Simulation summary

## TiN(100) (bare) versus OH-terminated a-SiO2 at 4.1 per nm², initial uptake of tricarbonyl(trimethylenemethane)ruthenium after the inhibitor trimethoxy(propyl)silane (100 Pa; a layer with a one-molecule gap in each cell wherever it stays), precursor pressure of 10 Pa
transition-state theory on r2SCAN+rVV10 (no better than guessing on published processes) results
remark: this method missed its lab check on sticking probabilities; first steps on ideal surfaces, not a film's selectivity; one patch of a glass that a learned potential made; the limits are for a further step that takes 1 s or no time; the reference surface relaxed to a lower form; the slab has a lower form; this approach missed its lab check on selectivity
lower limit of the base-10 logarithm of the rate of uptake on TiN(100) relative to that on SiO2 at 250 °C: 3.7
lower limit of the base-10 logarithm of the rate of uptake on TiN(100) relative to that on SiO2 at 350 °C: 1.2
log10 of the TiN(100)/SiO2 uptake rate ratio, upper limit, at 250 °C: 8.7
log10 of the TiN(100)/SiO2 uptake rate ratio, upper limit, at 350 °C: 10.1